B2GP-PLYP-D3(BJ)//ωB97X-D3(BJ) predicts that the gas-phase dissociative electron attachment e⁻ + SnMe3(CF3) → SnMe3 + CF3⁻ (remark: not checked against measurements) has a minimum energy thermochemically required for the reaction at 0 K of 1.35 eV.

BEEF-vdW on rev-vdW-DF2 geometries gives an ordered monolayer of the sulfonic acid C8H18O3S (R-SO3H → RSO3* + ½ H2, R = octyl) on clean W(110) single-crystal surface (3.54 molecules/nm², 1 per cell) (remark: not checked against measurements) an energy change per molecule on reaction of the gas with the uncoated surface (negative if energy is released) of -2.56 eV and a Φ_bare of 5.06 eV.

optB86b-vdW gives a parallel bilayer of HfSe2 on GaSe in AbbA AbC stacking (site letters run upward, cations lowercase and anions uppercase, layers constrained to equal in-plane lattice constants) (remark: not checked against measurements) a potential step (top vacuum minus bottom vacuum) of -127.1 mV.

transition-state theory on optB88-vdW//r2SCAN+rVV10 predicts that the reaction [C2H5O]* + MoO2Cl2 → Cl* + [C2H5O]MoO2Cl at a full inhibitor layer of ethanol (bound by EtOH → C2H5O* + ½ H2; 5.4 per nm²) on bare Co(0001) (1.47 nm² cell, gas at 10 Pa) (remark: not checked against measurements; from a constrained structure, not a true saddle; the top may be a constrained point on the way into the layer; with estimated vibrations) has a decadic logarithm of the reverse reaction rate constant, k in s⁻¹, at 400 °C of 4.0 and a log10 of the probability of reaction per gas-surface collision at 400 °C of -2.7.

r2SCAN+rVV10 predicts that the reaction Ru(EtCp)(NC4H4) → Ru(EtCp)* + NC4H4* (Ru(EtCp)(NC4H4) = (ethylcyclopentadienyl)(pyrrolyl)ruthenium) at a full inhibitor layer of (dimethylamino)trimethylsilane (bound by SiMe3(NMe2) → SiC5H14N* + ½ H2; 1.9 per nm²) on clean (0001) facet of Ru (A = 1.57 nm² per cell) (remark: the inhibitors move aside, over an unknown barrier) has an atoms-in-molecules (AIM) charge of the reacting N atom at the transition state of -1.25 e.

rev-vdW-DF2 predicts that an adlayer of Cp on Al/Sc-terminated Al3Sc(111) (2.03 nm² cell) (remark: not checked against measurements; the surface itself rearranges) has an average formation energy per adsorbed species at 3.0 per square nanometre, relative to CH4 and H2 in the gas phase of 4.61 eV and an average formation energy per adsorbed species at 3.4 per square nanometre, relative to CH4 and H2 in the gas phase of 4.66 eV.

r2SCAN predicts that the C_{O}–H_{i} complex in ZrHfO4 (#7) (polar orthorhombic phase, Hf and Zr in alternate (001) planes, charge +1, at a 3-fold site of O, C1 symmetry, local vibrational mode: the 4th highest of 4, a bend or wag of H across its bond to C) (remark: its lab check passed, but had no case like this; the structure may be metastable in r2SCAN; may lie within the host's longitudinal optical band) has a vibrational frequency in the harmonic approximation of 798 1/cm.

harmonic transition-state theory on rev-vdW-DF2 gives the reaction cyclo[C(C)CCHCHCH]* → cyclo[CCCHCHCH]* + C* on Al/Ni-terminated NiAl(110) (remark: this method missed its lab check on barriers) a 200 °C forward rate constant, log10(k/s⁻¹) of 3.4, a 300 °C forward rate constant, log10(k/s⁻¹) of 5.1, a 400 °C forward rate constant, log10(k/s⁻¹) of 6.3 and a log10 of the reverse rate constant in s⁻¹ at 300 °C, per site at unit coverages of 6.4.

TASK predicts that an O vacancy with added Cl near the interface of orthorhombic Hf0.5Zr0.5O2(100) on amorphous SiO2 (in o-Hf0.5Zr0.5O2, 0.3 Å away from interface 1) (remark: one site in one model; shallow levels aren't counted; includes a wider rearrangement of the stack) has a stable charge state with the Fermi level at the VBM of orthorhombic Hf0.5Zr0.5O2 of 3 e and a thermodynamically stable charge state at EF = E_CBM of orthorhombic Hf0.5Zr0.5O2 of -1 e.

BEEF-vdW on rescaled rev-vdW-DF2 geometries gives B in place of one Ru atom 2.1 Å below the Al/Ru-terminated RuAl(110) surface (B relaxes off the site) (remark: the same calculation in rev-vdW-DF2 missed its lab check on pure metals) an E_subst for B replacing Ru, with μ(B) = E(BH3, gas) − (3/2)E(H2, gas) and μ(Ru) = E(solid Ru) per atom of 0.36 eV and a segregation energy ΔE_seg referenced to a like site 4.2 Å beneath the surface (negative values favour this site) of -1.07 eV.

r2SCAN+rVV10 on rev-vdW-DF2 geometries gives an ordered monolayer of the carboxylic acid C13H23F3O2 (R-COOH → RCOO* + ½ H2, R = 12,12,12-trifluorododecyl) on clean Mo(110) single-crystal surface (4.77 molecules/nm², 1 per cell) (remark: not checked against measurements; a carboxylate has bent over, and binds through its carbon too) an energy change per molecule on reaction of the gas with the uncoated surface (negative if energy is released) of -3.48 eV.

HSE06 predicts that vanadium on the Si site in quartz (SiO2) (#154) (lowest-energy configuration for each charge state) (remark: not checked against measurements) has a relaxation volume in charge state +1 with the Fermi level at the valence band maximum of 4.7 Å³, a V_rel (q = +1, EF = CBM) of 21.5 Å³, a gradient of formation energy against tensile biaxial strain, (001) plane, charge +1, p-type limit (EF at VBM) of -11 meV/%, a lowest slope of formation energy vs. tensile strain among defect orientations, uniaxial stress along [100], charge +1, Fermi level at the valence band maximum of -9 meV/% and a strain coefficient of the formation energy (tension positive) for uniaxial loading along [100] with free lateral relaxation, most positive over orientations, charge +1, Fermi level at EV of 3 meV/%.